According to HISS, V_O+NH near the interface of amorphous HfO₂ on amorphous In₂O₃ (distance from interface 1 into the amorphous HfO₂: 1.0 Å) (remark: one site in one model; the passivant doesn't stay bonded at the defect; not checked against measurements) has a NH-radical binding energy (bound if >0), q = +1 before and after binding of 4.22 eV.

At the HSE06 level, a near-interfacial (V_O + NH) defect in a-SiO₂/a-InGaZnO₄ heterostructure model 2 (distance from interface 1 into the amorphous InGaZnO₄: 2.3 Å) (remark: one site in one model; the defect moves or rebonds away from this site; an unsure charge correction; a lower structure may be missing; the passivant doesn't stay bonded at the defect; includes a wider rearrangement of the stack; not checked against measurements) shows a NH-radical binding energy (bound if >0), q = +2 before and after binding of 1.56 eV, an E_b vs. free NH radical (E_F = E_VBM of a-InGaZnO₄, positive if bound) of 4.15 eV and an energy required to remove the bound NH as a free radical with the electron chemical potential at mid-gap of amorphous InGaZnO₄ of 1.79 eV.